First-principles data

According to r2SCAN, HfMo2N2 (space group Immm) (constrained to the HfTi2N2 lattice) has a mean distance to the closest neighbouring atom of 2.098 Å and a ⟨d_NN⟩ (Mo site, 4-fold coordination) of 2.113 Å.
At the r2SCAN level, In5Sb3S3 (space group Pmm2) (constrained to the In5Sb3Se3 lattice) shows a mean distance to the closest neighbouring atom of 2.592 Å and a mean radius of the first coordination shell around the sulfur site of 2.542 Å.
According to r2SCAN, Si2Ge3C (space group Imm2) (under +0.75% shear between [010] and [100]) has a mean distance to the closest neighbouring atom of 2.141 Å, a shortest Si–X distance (X in the first shell) of 2.354 Å and a maximum distance from Si to its first-shell neighbors of 2.397 Å.
According to r2SCAN, CaGaSi (space group Pmmm) (constrained to the SrGaSi lattice) has a mean distance to the closest neighbouring atom of 2.715 Å and a ⟨d_NN⟩ (Ca site, 12-fold coordination) of 3.383 Å.
According to r2SCAN, Zr3AlC (space group Pm-3m) (constrained to the Ti3AlC lattice) has a mean distance to the closest neighbouring atom of 2.256 Å and a ⟨d_NN⟩ (Zr site, 2-fold coordination) of 2.084 Å.
At the r2SCAN level, CaY2Cu2Au (space group I4mm) (on the lattice of CaY2Pt2Au) shows a mean distance to the closest neighbouring atom of 2.985 Å and a mean radius of the first coordination shell around the copper site of 3.229 Å.
According to r2SCAN, MgLa2Y (space group P4mm) (ε_biax = +1.6% in the (001) plane, all other strains zero) has a mean distance to the closest neighbouring atom of 3.452 Å, a shortest Y–X distance (X in the first shell) of 3.312 Å and a maximum distance from Y to its first-shell neighbors of 3.839 Å.
At the r2SCAN level, Sc2CSb (space group P63/mmc) (constrained to the Ti2CSb lattice) shows a mean distance to the closest neighbouring atom of 2.356 Å and a ⟨d_NN⟩ (Sc site, 3-fold coordination) of 2.197 Å.